Calculated properties

DFT-r2SCAN predicts that the (110) facet of CuAl2PN4 [No. 31] has a surface energy of 1.8 J m-2.

DFT-HSE06 predicts that ordered In0.5Ga0.5S [No. 15] has a theoretical VBM–CBM gap of 2.0 eV.

DFT-HSE06 gives Ge2MoN4 [R3m] a theoretical minimum vertical gap between the valence and conduction bands of 2.05 eV and a theoretical E_gap with SO coupling of 1.28 eV.

r2SCAN+D4 gives TaTe2 [No. 160] a crystal density of 8.62 g cm⁻³ and an energy above the convex hull of competing phases of 17 meV per atom. Experiment gives TaTe2 (monoclinic, C2/m) a density of 9.4 g/cm³ (298 K).